Calculated properties

DFT-r2SCAN gives the (100) facet of Fe5TcHf6 (Immm, orthorhombic) (spin polarisation off) a WF of 4.40 eV.
r2SCAN+DMFT at 600 K predicts that Ca2FePdO6 (P21/c) (double counting: following, kelvin: 600) has a minimum of the magnetic-ion character at the VBM and at the CBM (DMFT, 0 if gapless or if the gap is set by a wide band) of 0.00 %.
Measurements on ScB2 (P6/mmm) find a formation enthalpy of -307 kJ/mol, or -1.061 eV/atom (AlB2 type, solution calorimetry). DFT-r2SCAN gives AlB2-type ScB2 (P6/mmm, hexagonal) a ΔHf of -0.90 eV per atom.
When InP (F-43m) is measured, the band gap is 1.42 eV (zincblende, 0 K). DFT-HSE06 predicts that zinc-blende InP has a calculated Eg^dir of 1.42 eV.
DFT-r2SCAN predicts that Sn2Pd5Mn3 (R-3m, rhombohedral) has a ρ of 9.66 g/cm^3, an energy relative to competing phases of 17 meV/atom, an atomisation energy per atom of 4.19 eV per atom and a D(EF) of 0.41 per eV per atom.
PBEsol+DMFT at 600 K with a fixed double counting, paramagnetic gives Ni2CoTi (Amm2, orthorhombic) a DMFT bandgap Eg in the PM phase of 0.0 eV, an effective mass enhancement from dynamical mean-field theory of 1.57, a DMFT Sommerfeld coefficient Cel/T per formula unit of 16.1 mJ/(mol K²), a maximum root-mean-square z component of the instantaneous local moment in DMFT of 1.62 μB and a DMFT long-time local moment along one axis in the paramagnetic state, maximum over sites of 0.41 μB.
r2SCAN+U predicts that Ca3V2O7 (Cmc21) has a max. atomic moment of 0.77 μB.
DFT-r2SCAN gives FeGaAl (Pmmm) a ρ of 5.47 g/cm^3, an energy relative to competing phases of 13 meV/atom, an atomisation energy per atom of 3.87 eV per atom and a D(EF) of 0.09 per eV per atom.
DFT-r2SCAN gives the (10-10) surface of Sr3IrN3 (P63/m) a WF of 2.45 eV.
r2SCAN+rVV10 predicts that BaCa2P2 (P-3m1) has a ρ of 3.04 g/cm^3, an energy relative to competing phases of -37 meV/atom and an atomisation energy per atom of 4.11 eV per atom.
DFT-r2SCAN predicts that Zr3Ge2 (P4/mbm) has an atomic volume of 19.5 Å³ per atom.
DFT-PBEsol predicts that the (041) facet of Fe2Er3Si3 (Cmcm, orthorhombic) (spin polarisation off) has a surface energy σ of 1.53 J/m^2.